Computed values

formula	space group	functional	result
Ni$_3$CuBe$_2$ intermetallic	P4/mmm	r2SCAN meta-GGA	ε″ (interband, 3 eV) 9.7; ε″ (interband, 5 eV) 6.2
Hf$_2$CuGa intermetallic	Amm2	r2SCAN meta-GGA	ε″ (interband, 3 eV) 8.3; ε″ (interband, 5 eV) 9.7
Sn$_2$Ga$_3$RhScY$_2$	Amm2	r2SCAN meta-GGA	ε″ (interband, 3 eV) 18; ε″ (interband, 5 eV) 8.6
ZrTiMoRh intermetallic	P4mm	r2SCAN meta-GGA	ε″ (interband, 3 eV) 18; ε″ (interband, 5 eV) 12
palladium gold silicide (Pd$_5$AuSi)	P4/mmm	r2SCAN meta-GGA	ε″ (interband, 0.5 eV) 42; ε″ (interband, 0.75 eV) 31; ε″ (interband, 1 eV) 30; ε″ (interband, 1.25 eV) 26; ε″ (interband, 1.5 eV) 24; ε″ (interband, 2 eV) 16
Ba$_2$Pt$_4$ZnIn$_3$ intermetallic	P$\bar{4}$m2	r2SCAN meta-GGA	ε″ (interband, 3 eV) 9.2; ε″ (interband, 5 eV) 4.9
platinum zinc germanide (Pt$_5$Zn$_2$Ge)	Pbam	r2SCAN meta-GGA	ε″ (interband, 0.5 eV) 31; ε″ (interband, 0.75 eV) 45; ε″ (interband, 1 eV) 54; ε″ (interband, 1.25 eV) 54; ε″ (interband, 1.5 eV) 58; ε″ (interband, 2 eV) 25
lanthanum gold aluminum silicide (La$_2$Au$_4$Al$_3$Si)	P$\bar{4}$m2	r2SCAN meta-GGA	ε″ (interband, 3 eV) 8.5; ε″ (interband, 5 eV) 7.6
NbWMo$_4$ intermetallic	Cmmm	r2SCAN meta-GGA	ε″ (interband, 3 eV) 23; ε″ (interband, 5 eV) 22
La$_2$Ga$_2$Al$_5$ intermetallic	P4/mmm	r2SCAN meta-GGA	ε″ (interband, 0.5 eV) 56; ε″ (interband, 0.75 eV) 40; ε″ (interband, 1 eV) 36; ε″ (interband, 1.25 eV) 33; ε″ (interband, 1.5 eV) 33; ε″ (interband, 2 eV) 42
Zr$_2$In$_3$ intermetallic	Fdd2	r2SCAN meta-GGA	ε″ (interband, 3 eV) 15; ε″ (interband, 5 eV) 13
YScZn4	Immm	r2SCAN meta-GGA	ε″ (interband, 3 eV) 8.0; ε″ (interband, 5 eV) 9.8